Computed values

amorphous InGaZnO_x (In/Ga/Zn molar ratio 3/1/1), In atom (bonded to 5 O at 2.07 to 2.32 Å), quenched, defect-free, sample ID 8; HSE06 on r2SCAN geometries (remark: such values missed their lab check, which had only other elements; a learned potential made the glass); ¹¹⁵In NMR quadrupolar coupling parameter C_Q 229 MHz
amorphous In-Ga-Zn oxide (In:Ga:Zn = 10:1:1), In atom (bonded to 5 O at 2.07 to 2.27 Å), defect-free, quenched sample 7; HSE06 on r2SCAN geometries (remark: such values missed their lab check, which had only other elements; a learned potential made the glass); ¹¹⁵In NMR quadrupolar coupling parameter C_Q 171 MHz
non-crystalline In-Ga oxide of metal composition In:Ga = 2:1, In atom (bonded to 6 O; 3.89 Å from the defect) at an O vacancy holding one H (charge +1; as H on metal; the missing O was bonded to 2 In and 2 Ga; nearest metals Ga at 2.0 Å, In at 2.0 Å, In at 2.2 Å, Ga at 2.5 Å and Ga at 3.7 Å); DFT (r2SCAN) (remark: such values missed their lab check, which had only other elements; a learned potential made the glass); ¹¹⁵In NMR quadrupolar coupling parameter C_Q -152 MHz; EFG tensor asymmetry 0.56
amorphous InGaZnO_x (In/Ga/Zn molar ratio 3/2/1), In atom (bonded to 6 O at 2.11 to 2.44 Å), quenched, defect-free, sample ID 5; DFT (r2SCAN) (remark: such values missed their lab check, which had only other elements; a learned potential made the glass); ¹¹⁵In NMR quadrupolar coupling parameter C_Q 219 MHz; EFG tensor asymmetry 0.85
non-crystalline In-Zn oxide of metal composition In:Zn = 1:1, In atom (bonded to 5 O at 2.08 to 2.28 Å), quenched, defect-free, sample ID 5; HSE06 on r2SCAN geometries (remark: such values missed their lab check, which had only other elements; a learned potential made the glass); ¹¹⁵In NMR quadrupolar coupling parameter C_Q 261 MHz
amorphous In-Zn oxide (In:Zn = 5:1), In atom (neighbours O at 1.99, 2.02, 2.07 and 2.08 Å; nearest metal In at 3.25 Å; 2.17 Å from the defect) at an O vacancy (charge +2; the missing O was bonded to 3 In; nearest metals In at 1.9 Å, In at 2.0 Å, In at 2.2 Å, In at 3.7 Å and In at 3.9 Å); LAK on r2SCAN geometries (remark: such values missed their lab check, which had only other elements; a learned potential made the glass); ¹¹⁵In NMR quadrupolar coupling parameter C_Q 290 MHz; EFG tensor asymmetry 0.74
non-crystalline In-Zn oxide of metal composition In:Zn = 1:2, In atom (bonded to 5 O; 3.23 Å from the defect) at interstitial H (charge +1; as a hydroxyl; nearest metals Zn at 2.3 Å, In at 2.7 Å, Zn at 2.8 Å, In at 2.9 Å and Zn at 3.0 Å); LAK on r2SCAN geometries (remark: such values missed their lab check, which had only other elements; a learned potential made the glass; includes a lasting rearrangement of the glass); ¹¹⁵In NMR quadrupolar coupling parameter C_Q 226 MHz
non-crystalline In-Zn oxide of metal composition In:Zn = 2:1, In atom (bonded to 6 O at 2.09 to 2.26 Å), quenched, defect-free, sample ID 6; DFT (r2SCAN) (remark: such values missed their lab check, which had only other elements; a learned potential made the glass); ¹¹⁵In NMR quadrupolar coupling parameter C_Q 190 MHz; EFG tensor asymmetry 0.84
amorphous InGaZnO_x (In/Ga/Zn molar ratio 2/1/3), In atom (bonded to 6 O; 3.79 Å from the defect) at an O vacancy holding one H (charge -1; as H on metal; the missing O was bonded to 1 In, 1 Ga and 1 Zn; nearest metals Zn at 1.7 Å, Ga at 1.7 Å, In at 2.3 Å, In at 2.8 Å and Zn at 3.2 Å); DFT (r2SCAN) (remark: such values missed their lab check, which had only other elements; a learned potential made the glass; it may ionize in a larger cell; metals trap two of the electrons, and in HSE06 such forms are almost never as stable as charge +1; the sign means little, as η is near 1); ¹¹⁵In NMR quadrupolar coupling parameter C_Q 214 MHz; EFG tensor asymmetry 0.97
amorphous InGaZnO_x (In/Ga/Zn molar ratio 2/3/1), In atom (bonded to 6 O; 3.94 Å from the defect) at an O vacancy (charge +2; the missing O was bonded to 2 In, 1 Ga and 1 Zn; nearest metals In at 2.3 Å, In at 2.6 Å, Zn at 2.7 Å, Ga at 2.7 Å and In at 3.4 Å); DFT (r2SCAN) (remark: such values missed their lab check, which had only other elements; a learned potential made the glass); ¹¹⁵In NMR quadrupolar coupling parameter C_Q 261 MHz; EFG tensor asymmetry 0.49
amorphous InGaZnO_x (In/Ga/Zn molar ratio 5/1/6), In atom (bonded to 6 O; 3.77 Å from the defect) at an O vacancy (charge 0; the missing O was bonded to 1 In and 2 Zn; nearest metals In at 1.3 Å, Zn at 1.7 Å, Zn at 2.7 Å, Zn at 2.8 Å and Zn at 3.2 Å); DFT (r2SCAN) (remark: such values missed their lab check, which had only other elements; a learned potential made the glass; includes a lasting rearrangement of the glass); ¹¹⁵In NMR quadrupolar coupling parameter C_Q 125 MHz; EFG tensor asymmetry 0.51
amorphous InGaZnO_x (In/Ga/Zn molar ratio 4/1/1), In atom (bonded to 5 O; 3.24 Å from the defect) at interstitial H (charge -1; as H on metal; nearest metals Zn at 1.7 Å, In at 1.9 Å, In at 3.1 Å, Zn at 3.2 Å and In at 3.2 Å); HSE06 on r2SCAN geometries (remark: such values missed their lab check, which had only other elements; a learned potential made the glass; usually not the lowest form at this charge; the sign means little, as η is near 1); ¹¹⁵In NMR quadrupolar coupling parameter C_Q 164 MHz
non-crystalline In-Ga oxide of metal composition In:Ga = 1:1, In atom (neighbours O at 2.04, 2.14, 2.17 and 2.51 Å; H at 1.73 Å; nearest metal Ga at 3.22 Å; 1.73 Å from the defect) at an O vacancy holding two H (charge 0; as two H on metals; the missing O was bonded to 2 In and 1 Ga; nearest metals Ga at 1.7 Å, In at 2.2 Å, In at 2.2 Å, In at 3.6 Å and Ga at 3.7 Å); DFT (r2SCAN) (remark: such values missed their lab check, which had only other elements; a learned potential made the glass); ¹¹⁵In NMR quadrupolar coupling parameter C_Q -442 MHz; EFG tensor asymmetry 0.23
amorphous In-Ga oxide (In:Ga = 3:1), In atom (bonded to 6 O at 2.13 to 2.33 Å) (the higher in coupling of 2 such), defect-free, quenched sample 6; DFT (r2SCAN) (remark: such values missed their lab check, which had only other elements; a learned potential made the glass); ¹¹⁵In NMR quadrupolar coupling parameter C_Q -104 MHz; EFG tensor asymmetry 0.45
non-crystalline In-Ga oxide of metal composition In:Ga = 1:2, In atom (bonded to 5 O; 3.75 Å from the defect) at an O vacancy holding one H (charge -1; as H on metal; the missing O was bonded to 3 In and 1 Ga; nearest metals Ga at 1.8 Å, In at 2.2 Å, In at 2.4 Å, In at 2.7 Å and Ga at 2.8 Å); HSE06 on r2SCAN geometries (remark: such values missed their lab check, which had only other elements; a learned potential made the glass; metals trap two of the electrons, and in HSE06 such forms are almost never as stable as charge +1; includes a lasting rearrangement of the glass); ¹¹⁵In NMR quadrupolar coupling parameter C_Q 221 MHz
non-crystalline In-Ga oxide of metal composition In:Ga = 1:5, In atom (bonded to 6 O; 2.78 Å from the defect) at interstitial H (charge +1; as a hydroxyl; nearest metals Ga at 2.4 Å, Ga at 2.6 Å, Ga at 2.7 Å, In at 2.8 Å and In at 2.9 Å); LAK on r2SCAN geometries (remark: such values missed their lab check, which had only other elements; a learned potential made the glass; the sign means little, as η is near 1); ¹¹⁵In NMR quadrupolar coupling parameter C_Q 228 MHz